Compound	System	Functional	Remark	Result
O interstitial near the amorphous La2O3/amorphous SiO2 interface	3.2 Å into the amorphous La2O3 from interface 1, bonded to 4 La + 1 O at charge +2, bonded to 4 La at charge -2	HSE06	one site in one model; the defect moves or rebonds away from this site; this method missed its lab check	A_iso(17O) of the atom with the highest spin population, q = +1 -77.0 MHz
O vacancy with added NH near the interface of monoclinic HfO2(001) on amorphous SiO2	0.2 Å into the monoclinic HfO2 from interface 1	HSE06	one site in one model; this method missed its lab check	A_iso(17O) of the atom with the highest spin population, q = +1 -43.9 MHz
near-interface Ga dangling bond (N3 backbonds) + OH, SiO2 on polar GaN	0.7 Å into the GaN from interface 1, the Ga face, (0001), of GaN against SiO2	HSE06	one site in one model; its depth differs with its charge; this method missed its lab check	A_iso(17O) of the atom with the highest spin population, q = +1 -83.6 MHz
interstitial-type O defect near the interface of an orthorhombic Hf0.5Zr0.5O2(100) layer on non-crystalline Al2O3	0.6 Å into the orthorhombic Hf0.5Zr0.5O2 from interface 1, bonded to 1 Hf + 1 O + 1 Zr at charge 0, bonded to 2 Al + 1 Hf + 1 Zr at charge -2	HSE06	one site in one model; the defect moves or rebonds away from this site; this method missed its lab check	A_iso(17O) of the atom with the highest spin population, q = -1 -49.7 MHz